Calculated properties

KC$_2$O$_2$ (C2/m, no. 12) (at the lattice parameters of RbC$_2$O$_2$) was studied in DFT (PBEsol), where its lowest zone-centre optic mode frequency (negative when imaginary) equals 62.09 cm^-1, its average high-frequency dielectric constant equals 2.506 and its directionally averaged long-wavelength refractive index equals 1.583.
NaAg3HfS4 (P-43m) was studied in DFT (PBEsol), where its lowest zone-centre optic mode frequency (negative when imaginary) equals 42.36 cm^-1, its average high-frequency dielectric constant equals 5.263, its directionally averaged long-wavelength refractive index equals 2.294 and its refractive index difference n$_e$ − n$_o$ equals 0.000.
LuTi$_2$Ga$_4$ (I4/mmm, no. 139) was studied in DFT (PBEsol), where its lowest zone-centre optic mode frequency (negative when imaginary) equals 81.85 cm^-1.
Within HISS, Cu$_2$In (Cmcm, no. 63) is found to have a lowest zone-centre optic mode frequency (negative when imaginary) of 83.55 cm^-1.
Within DFT (PBEsol), ordered Zn$_{0.5}$Cd$_{0.5}$S$_{0.5}$Se$_{0.5}$ (Cm, no. 8) (+1% biaxial strain parallel to (001), zero out-of-plane strain) is found to have a lowest zone-centre optic mode frequency (negative when imaginary) of 42.56 cm^-1.
Within CHGNet 0.3.0 (machine-learned potential), Pb$_2$TiNbO$_6$ (P4/mmm, no. 123) (under biaxial strain of +2% in the (001) plane) is found to have a lowest zone-centre optic mode frequency (negative when imaginary) of -171.9 cm^-1.
Mo$_2$SnS$_6$ (P-3m1, no. 164) was studied in r²SCAN+rVV10, where its lowest zone-centre optic mode frequency (negative when imaginary) equals 26.09 cm^-1.
Within AM05, Cs2MgH4 (I4/mmm) is found to have a lowest zone-centre optic mode frequency (negative when imaginary) of 60.83 cm^-1.
La$_2$Rh$_3$Ge (R-3m, no. 166) was studied in r2SCAN meta-GGA, where its lowest zone-centre optic mode frequency (negative when imaginary) equals 71.95 cm^-1.
Within DFT (PBEsol), Al$_6$P$_3$As$_2$Sb (Pmm2, no. 25) is found to have a lowest zone-centre optic mode frequency (negative when imaginary) of 54.87 cm^-1.
Within DFT (PBEsol), La$_2$AgMg (Amm2, no. 38) is found to have a lowest zone-centre optic mode frequency (negative when imaginary) of 64.94 cm^-1.
Within r2SCAN meta-GGA, Cu2InGaS4 (I-4) is found to have a lowest zone-centre optic mode frequency (negative when imaginary) of 72.70 cm^-1, an average high-frequency dielectric constant of 5.793, a directionally averaged long-wavelength refractive index of 2.407 and a refractive index difference n$_e$ − n$_o$ of -0.035.